Simulation summary

cobalt disilicide [Fm$\bar{3}$m, no. 225], unsupported (111) film with a thickness of 3.07 nm, made, 30 atomic planes, both surfaces ending in Si 0.77 Å above the adjacent Co plane as cut, ordered O overlayer adsorbed on the upper surface at a coverage of 8.2 atoms nm⁻²; RPBE on rescaled r2SCAN geometries; Fermi-level DOS normalized per conductor atom: 0.412 states/(eV atom)
amorphous-phase CoSi, amorphized by a melt-quench cycle; r2SCAN on PBEsol geometries (remark: a learned potential made the glass); electronic density of states at the Fermi energy: 0.51 states/(eV atom); energy above the P213 crystal: 0.274 eV/atom
copper [Fm$\bar{3}$m, no. 225], unsupported (100) film with a thickness of 0.89 nm, made, 5-layer slab; PBEsol on rescaled r2SCAN geometries; N(E$_F$): 0.313 states/(eV atom)
tungsten silicide [I4/mmm, no. 139], suspended 1.26 nm diameter [100]-oriented nanowire, W$_{10}$Si$_{20}$ per period, 30 atoms in total; PBEsol on rescaled r2SCAN geometries; N(E$_F$): 0.488 states/(eV atom)
NiSi [Pnma], randomly placed Si atoms on Ni sites, 12.0 per 100 lattice sites, or 24% of the Ni sites; DFT (PBEsol) (remark: many defects may have changed form on relaxing; a cell changed shape, which a film might not allow); N(E$_F$): 0.35 states/(eV atom)
AlPt [P2$_1$3, no. 198], suspended 0.42 nm diameter [111]-oriented nanowire, Al$_4$Pt$_4$ per period, 8 atoms in total; RPBE on rescaled r2SCAN geometries (remark: partly reconstructed from the ideal cut); Fermi-level density of states D(E$_F$) after broadening (E$_F$ lying in the energy gap): 0.0012 states/(eV atom)
scandium trialuminide [Pm$\bar{3}$m, no. 221], disorder due to antisite defects, long-range atomic order 0.49, ordered limit 1, random limit 0; LDA on PBEsol geometries; N(E$_F$): 0.57 states/(eV atom); total energy per atom referenced to the perfect lattice: 0.228 eV/atom
iridium [Fm$\bar{3}$m, no. 225], unsupported (100) film with a thickness of 4.04 nm, made, 21-layer slab; PBEsol + non-self-consistent spin-orbit coupling on rescaled r2SCAN geometries (remark: a lower magnetic state may have been missed); N(E$_F$): 0.936 states/(eV atom)
TaN [P-6m2], randomly placed Si atoms on Ta sites, 5.9 per 100 lattice sites, or 12% of the Ta sites; DFT (PBEsol); N(E$_F$): 0.14 states/(eV atom)
tantalum monoarsenide [I4$_1$md, no. 109], suspended 0.6 nm diameter [110]-oriented nanowire, Ta$_4$As$_4$ per period, 8 atoms in total; PBEsol + non-self-consistent spin-orbit coupling on rescaled r2SCAN geometries (remark: partly reconstructed from the ideal cut); N(E$_F$): 0.363 states/(eV atom)
nickel disilicide [Fm$\bar{3}$m, no. 225], suspended 0.81 nm diameter [110]-oriented nanowire, Ni$_5$Si$_{10}$ per period, 15 atoms in total; PBEsol on rescaled r2SCAN geometries (remark: run without spin, though it may be magnetic); N(E$_F$): 0.717 states/(eV atom)
Mo [Im-3m], free-standing 1.01 nm diameter [100] nanowire, 16 atoms per repeat; PBEsol + non-self-consistent spin-orbit coupling on rescaled r2SCAN geometries; N(E$_F$): 0.999 states/(eV atom)